Simulation summary

V_O + F near the interface of a-Al2O3 on a-InGaZnO4, 5.1 Å into the amorphous Al2O3 from interface 1 by DFT-r2SCAN (remark: one site in one model; a nearby site is lower; a lower state of another sort isn't counted; a lower structure may be missing; not checked against measurements) -> passivation reaction energy referenced to F2 molecules, with the Fermi level at mid-gap of amorphous InGaZnO4 (negative = exothermic) -4.63 eV, passivation reaction energy at the midgap Fermi level of amorphous InGaZnO4, HF consumed and 1/2 H2 formed (negative if exothermic) -1.81 eV
an O vacancy with added F near the interface of amorphous SiO2 on amorphous InGaZnO4 (model 2), 1.2 Å into the amorphous InGaZnO4 from interface 1 by DFT-r2SCAN (remark: one site in one model; the defect moves or rebonds away from this site; a nearby site is lower; a lower structure may be missing; not checked against measurements) -> passivation reaction energy referenced to F2 molecules, with the Fermi level at mid-gap of amorphous InGaZnO4 (negative = exothermic) -4.20 eV, passivation reaction energy at the midgap Fermi level of amorphous InGaZnO4, HF consumed and 1/2 H2 formed (negative if exothermic) -1.39 eV